Compound  Space group  Case  Functional  Remark  Result
cubic MgZn7Se8  F-43m  silver dopant on a zinc site (Ag_Zn), atomically ordered alloy, substitution at the 4b Wyckoff site, 4 neighbouring Se atoms, average site–Se distance 2.47 Å  r2SCAN with HSE06 band edges  a further charge may be stable; this method missed its lab check  highest stable charge 0.00 e; lowest stable charge -1 e
cristobalite-like GeSe2  I-42d  strontium dopant on a germanium site (Sr_Ge)  DFT-HSE06  a further charge may be stable  highest stable charge 2 e; lowest stable charge -2 e
rhombohedral Bi2Se3  R-3m  phosphorus dopant on a bismuth site (P_Bi)  DFT-HSE06  a charge may not be stable; a further charge may be stable; this method missed its lab check  highest stable charge 2 e; lowest stable charge 0.00 e
stibnite Sb2S3  Pnma  silicon dopant on a sulfur site (Si_S), substitutional on Wyckoff letter c (multiplicity 4), antimony coordination number 3, mean neighbour distance 2.75 Å  r2SCAN+rVV10 with HSE06 band edges  a lower state may be missing; a further charge may be stable  highest stable charge 4 e; lowest stable charge -2 e
cubic MgZn3Se4  P-43m  copper dopant on a zinc site (Cu_Zn), alloy with an ordered atomic arrangement  r2SCAN with HSE06 band edges  this method missed its lab check  highest stable charge 1 e; lowest stable charge -1 e
La on Mo's site in free-standing monolayer 2H-MoSe2  -  -  dielectric-dependent range-separated hybrid r2SCAN  a further charge may be stable; a charge is only barely stable  highest stable charge 1 e; lowest stable charge -2 e
Bi3SbTe6  R-3m  interstitial Cr, an ordered alloy  DD-RSH-CAM  a lower state may be missing; a further charge may be stable; this method missed its lab check  highest stable charge 2 e; lowest stable charge 0.00 e
trigonal LiNbO3  -  cadmium dopant on a niobium site (Cd_Nb)  DD-RSH-CAM  a charge may not be stable; a further charge may be stable  highest stable charge 3 e; lowest stable charge -5 e
tetragonal perovskite BaTiO3  -  molybdenum dopant on a barium site (Mo_Ba)  DD-RSH-CAM  the perfect host is probably unstable at 0 K; a further charge may be stable  highest stable charge 4 e; lowest stable charge 0.00 e
MgAl2O4 spinel  -  platinum dopant on a magnesium site (Pt_Mg)  DD-RSH-CAM  the carriers may be the host's own; a charge may not be stable; a further charge may be stable  highest stable charge 4 e
cubic InAl3As4  P-43m  oxygen dopant on an arsenic site (O_As), alloy with an ordered atomic arrangement  DFT-HSE06  this method missed its lab check  highest stable charge 1 e; lowest stable charge -1 e
rhombohedral Bi2Te3  R-3m  potassium dopant on a bismuth site (K_Bi)  DFT-HSE06  a further charge may be stable; this method missed its lab check  highest stable charge 0.00 e; lowest stable charge -2 e
zinc-blende ZnS  -  phosphorus dopant on a zinc site (P_Zn)  DD-RSH-CAM  -  highest stable charge 3 e
tetragonal PbTiO3  -  iridium dopant on a lead site (Ir_Pb)  DD-RSH-CAM  -  highest stable charge 2 e; lowest stable charge -1 e
B-Nb2O5  C2/c  Ce on Nb's site  DFT-HSE06  a further charge may be stable; not checked against measurements  highest stable charge 3 e; lowest stable charge -2 e
cubic Al4Sb3As  P-43m  barium dopant on an aluminum site (Ba_Al), alloy with an ordered atomic arrangement  DD-RSH-CAM  a charge may not be stable; this method missed its lab check  highest stable charge 1 e
ferroelectric LiTaO3  R3c  Pb on Ta's site  r2SCAN with HSE06 band edges  a charge may not be stable; a further charge may be stable; this method missed its lab check  highest stable charge 3 e
BN  F-43m  Bi on B's site  r2SCAN with HSE06 band edges  -  highest stable charge 2 e; lowest stable charge 0.00 e
GaSb-I  -  bromine dopant on an antimony site (Br_Sb)  r2SCAN+rVV10 with HSE06 band edges  a further charge may be stable  highest stable charge 2 e; lowest stable charge 0.00 e
HfZrO4  P-1  potassium at an interstitial site (K_i), alloy with an ordered atomic arrangement  DFT-HSE06  a lower state may be missing; the carriers may be the host's own; a further charge may be stable; this method missed its lab check  highest stable charge 1 e; lowest stable charge 0.00 e
tetragonal InAlP2  P-4m2  chlorine at an interstitial site (Cl_i)  r2SCAN with HSE06 band edges  a lower state may be missing  highest stable charge 1 e; lowest stable charge -1 e